Q: What does DFT (PBE) give for Ge₃Si₇ (#8) (+1.2% uniaxial strain along [100])?
A: The d_max from Si to its first coordination shell is 2.449 angstrom and the mean transverse normal strain is -0.214 %.

Q: What does DFT (PBE) give for Ti2SiGe (Pmmm) (at 15 GPa)?
A: The d_max from Si to its first coordination shell is 2.802 angstrom and the volumetric change is -9.796 %.

Q: What does DFT (PBE) give for PtPdSi2 (Pmc21) (+1.5% uniaxial strain along [010])?
A: The d_max from Si to its first coordination shell is 2.834 angstrom and the mean transverse normal strain is -0.535 %.

Q: What does DFT (PBEsol) give for O₄SiSn (#14) (at 2.5 GPa)?
A: The d_max from Si to its first coordination shell is 1.874 angstrom and the volumetric change is -1.110 %.